According to r2SCAN+rVV10, V_Mo near the a-HfO2/1L-MoS2 interface (monolayer MoS2 side of interface 1, 3.0 Å in, site with 6 S neighbours) (remark: one site in one model; a metastable level in HSE06; includes a wider rearrangement of the stack; the carrier is trapped on other atoms nearby; not converged with the cell's size; the same calculation in HSE06 missed its lab check) has a Fermi level at the 0/-1 charge-state crossover, relative to the monolayer MoS2 VBM of 1.20 eV. According to HSE06+D3(BJ), an S vacancy with added 2 F near the interface of amorphous Al2O3 on monolayer MoS2 (1.5 Å into the monolayer MoS2 from interface 1) (remark: one site in one model; includes a wider rearrangement of the stack; its depth differs with its charge; this method missed its lab check) has a Fermi level at the 0/-1 charge-state crossover, relative to the monolayer MoS2 VBM of 1.33 eV.